Computed values

* CoPd₂ (Immm): AM05 net magnetization 0.9 μB per atom
* Ir2CoAl, (11-20) film, about 8 Å thick, with Ag for the outermost Al: DFT-PBEsol net magnetization 0.4 μB per atom
* CrPd₈(100) surface (I4/mmm), d_slab = 16.4 Å: DFT-PBEsol (remark: not the ground state) net magnetization 0.3 μB per atom
* CsCuCoS2 (I-4m2), (100) surface, 5.7 Å film: DFT-PBEsol (remark: doubtful) net magnetization 0.2 μB per atom
* Ag₂Cu₃F₈(110) surface (C2/m), d_slab = 15.3 Å: DFT (r2SCAN) net magnetization 0.2 μB per atom
* ScInGaCrO6 (R3): AM05 net magnetization 0.3 μB per atom
* FeAu₄, (101)-oriented film, thickness ≈ 8 Å, indexed as {551} in the underlying cubic cell, Cu substituted for the outermost Au: DFT (LDA) net magnetization 0.6 μB per atom
* Ir6NiGa5 (Immm), (001) surface, 19.1 Å film: DFT-PBEsol net magnetization 0.1 μB per atom